DD-r2SCAN predicts that Pt on Si's site next to S on Si's site in diamond cubic Si (space group Fd-3m) (in its lowest form at each charge) (remark: the spin is unsure) has a (0/+) level relative to the valence band maximum of 0.66 eV, a pressure coefficient of the energy separation from the VBM up to the (+1/0) level of -3 meV/GPa and a pressure dependence of the (+1/0) level depth below E_C, d(E_C − E_T)/dP of -14 meV/GPa.

HSE06 gives In_Hf defect near the interface between amorphous HfO2 and the amorphous In3GaZn2O8 beneath it (2.1 Å into the amorphous HfO2 from interface 1, at a site bonded to 8 O) (remark: one site in one model; a metastable level; this method missed its lab check) an optical (vertical) transition level ε_opt(0→-1) with respect to the valence band maximum of amorphous In3GaZn2O8 of 2.14 eV, a Franck-Condon relaxation energy in charge state -1 after the vertical transition from 0 of 1.44 eV, an optical (vertical) transition level ε_opt(-1→0) with respect to the valence band maximum of amorphous In3GaZn2O8 of -0.36 eV, a Franck-Condon relaxation energy in charge state 0 after the vertical transition from -1 of 1.06 eV and a mass-weighted distortion ΔQ (0/-1) of 5.3 amu^½ Å.

r2SCAN on r2SCAN+rVV10 geometries gives the adsorbed product of the step O-ZnMe* + H → O-Zn(CH2)* + H2 (earlier: ZnMe2 binds at O-H and loses Me as CH4) on SiO2(101) (α-cristobalite, single SiOH: 4.9 nm⁻²) (coverage 0.61 per nm²) (remark: the product may have lower forms) a ΔVL on adsorption with respect to the adsorbate-free substrate of -0.16 eV.

RPBE//r2SCAN+rVV10 gives the clean Nb(110) surface after uptake of 9.8 S atoms/nm² (0.92 nm² cell) (remark: a rebuilt layer, which a real surface needn't reach; r2SCAN+rVV10 missed its lab check on level shifts) a work function (WF) of 4.88 eV and a work function change relative to the unmodified surface of 0.49 eV.

r²SCAN predicts that a Ga atom (bonded to 5 O; 3.79 Å from the defect) at an O vacancy (charge +2; the missing O was bonded to 2 In and 1 Ga; nearest metals Ga at 2.1 Å, In at 2.4 Å, In at 2.4 Å, In at 3.5 Å and Ga at 3.7 Å) in amorphous In-Ga-Zn-O (In:Ga:Zn = 3:2:1) (remark: not checked against measurements; a learned potential made the glass; without the cell's charged background, about 0.2 eV higher per unit of positive charge; with the core hole its sign may differ) has a Ga 1s BE shift (initial state only) vs. mean Ga BE of the defect-free film of 0.05 eV and a ΔE_B(Ga 1s, initial state) with respect to the same site in the defect-free cell of 0.29 eV.

rev-vdW-DF2//r2SCAN+rVV10 predicts that the reaction Ni(PMe3)2* + 2 F* → Ni vacancy + NiF2(PMe3)2(g) at a top Ni atom (originally bonded to 5 F) on (110) facet of NiF2 (1.20 nm² cell) (remark: not checked against measurements; its electronic state is in doubt) has an energy to desorb the etch product of 3.63 eV.

r2SCAN on r2SCAN+rVV10 geometries gives a surface Zn atom (bonded to 3 O, and to Cl of the adsorbate; level with the adsorbate-free surface's top heavy atom; one of 3 alike) beside the adsorbed product of the step SiCl3* → SiCl2* + Cl* (earlier: Si2Cl6 dissociates at its bond to SiCl3; SiCl3 = trichlorosilyl) on bare wurtzite ZnO(10-10) (coverage 0.75 per nm²) (remark: the product may have lower forms) a Zn Bader charge (ground state) of 1.25 e, a Bader charge on Zn in the core-hole state, including the charge of the hole of 1.81 e and a range (max − min) of Zn 2p3/2 shifts over like atoms in the initial-state approximation of 0.25 eV.

HSE06 predicts that Cu on Ti's site in anatase TiO2 (space group I41/amd) (net spin 3 μB at charge 0 and 2 μB at charge -1) (remark: the same atoms are lower as another defect) has a total mass-weighted distortion ΔQ (0/-1) of 2.45 amu^½ Å and a maximum atomic displacement between charge states 0 and -1 of 0.20 Å.